Calculated properties

| Crystal | Space group | Case | Theory | Remark | Result |
|---|---|---|---|---|---|
| amorphous In-Ga-Zn oxide (In:Ga:Zn = 5:1:6) | - | O atom (neighbours Zn at 1.98 Å (which has 4 O), In at 2.10 Å (6 O), In at 2.15 Å (6 O), In at 2.28 Å (6 O)), defect-free, quenched sample 3, 1 eV broadening, energy scale calibrated to ZnO's measured peak | LAK with a full core hole on r2SCAN geometries | such values missed their lab check; a learned potential made the glass | onset of the O K-edge absorption (where the cross-section reaches 0.25 Mb) 531.52 eV; centroid of the O K-edge absorption (over 528 to 548 eV) 538.40 eV; peak energy of the O K-edge absorption (1st of 4 peaks) 534.4 eV; peak energy of the O K-edge absorption (2nd of 4 peaks) 537.1 eV; peak energy of the O K-edge absorption (3rd of 4 peaks) 540.4 eV; peak energy of the O K-edge absorption (4th of 4 peaks) 544.7 eV |
| Al-doped wurtzite Zn0.67Mg0.33O with Al on 4.17% of cation sites and charge-compensating vacancies on 2.08% of cation sites | - | unstressed, disorder represented by a single Zn29Mg16Al2O48 quasirandom cell | r2SCAN+rVV10 | not checked against measurements | static permittivity perpendicular to c (at fixed strain) 7.23; static permittivity along c (at fixed strain) 8.45 |
| monoclinic ZrO2 | P21/c | As on O's site, charge +2, spin 1/2, on the O site with 3 Zr at a mean 2.09 Å, about C1 symmetry, nucleus: Zr with 6 O at 2.05 to 2.21 Å and 1 As at 2.58 Å, 2.58 Å from the atom with the most spin | r2SCAN on HSE06 geometries | this charge is never the stable one | net spin on the atom (in its Voronoi cell) 0.058 electrons |
| AlN(10-10), with one OH on each top Al and one H on each top N, after adsorbing 8.6 HF per nm² | - | 0.93 nm² cell | r2SCAN+rVV10 | a rebuilt layer, which a real surface needn't reach; from a provisional projection; the starting surface has a lower form | mean F-Al ICOHP (added F bonded to 2 Al) -4.02 eV; mean F-Al bond order ICOBI (added F bonded to 2 Al) 0.30 |
| gaseous tBu⁻ | - | singlet, anion of: tert-butyl radical | ωB97X-D3(BJ) | the ion is at best metastable | Hirshfeld charge on each CH3 group -0.21 e; Hirshfeld charge on the C atom that bears no H -0.37 e |
| dissociation of MoO((CH3)3CN)* into Mo((CH3)3CN)* and O* on the Mo(321) surface | - | - | rev-vdW-DF2 | - | Mo-O distance in the transition state (breaking bond) 2.42 Å; magnitude of the transition state's imaginary frequency (rigid slab) 72 cm-1; net Bader charge on the adsorbate in the transition state -1.44 e; zero-point correction to the forward barrier 0.00 eV |
| amorphous SiO2 with 4.1 OH per nm² | - | trimethylgallium adsorbed, 1.45 nm² cell | r2SCAN+rVV10 | not checked against measurements; one patch of a glass that a learned potential made; the slab has a lower form | molecular adsorption energy (negative if bound) -0.80 eV |
| cobalt disilicide (CoSi2) | Fm-3m | randomly distributed substitutional Ge on Si sites, Si-site fraction 9%, overall site fraction 5.8/100 | r2SCAN on PBEsol geometries | - | density of states at the Fermi level 0.31 states/(eV atom) |
| Ni(cyclo[C(CHCH3)CHCHCHCH]) adsorbed on Al/Ni-terminated NiAl(110) | - | - | rev-vdW-DF2 | this method missed its lab check | formation energy (against Ni(s), CH4(g) and H2(g)) 6.86 eV |
| interstitial hydrogen near the interfaces of Si3N4 with the two polar faces of GaN | - | 2.5 Å into the amorphous Si3N4 from interface 2, the N face, (000-1), of GaN against Si3N4, bonded to 1 N at charge +1, bonded to 1 Si at charge -1, Fermi level at the VBM of GaN, against H2 molecules | HSE06 | one site in one model; the H stays a proton, with its electrons on the stack's own atoms; not checked against measurements | formation energy (charge 0) 0.57 eV |
| sublimation of 2 ZnCl2(s) to Zn2Cl4(g) | - | framework structure, space group Pna21, 4 formula units per primitive cell | rev-vdW-DF2 | this method missed its lab check on differences between like compounds; this functional's sublimation energies depend on the pseudopotentials | static sublimation energy (no vibrations) 188.9 kJ/mol; sublimation enthalpy at 298 K 184.0 kJ/mol |
| am-Ga2O3 | - | Ga atom (bonded to 4 O; 3.14 Å from the defect) at an O vacancy (charge +2; the missing O was bonded to 4 Ga; nearest metals Ga at 1.9 Å, Ga at 2.1 Å, Ga at 2.4 Å, Ga at 2.6 Å and Ga at 3.1 Å) | r2SCAN | not checked against measurements; a learned potential made the glass; without the cell's charged background, about 0.2 eV higher per unit of positive charge; with the core hole its sign may differ | initial-state Ga 1s binding-energy shift (relative to its element's mean in the defect-free film) -0.03 eV; initial-state Ga 1s binding-energy shift (relative to the same atom without the defect) 0.15 eV |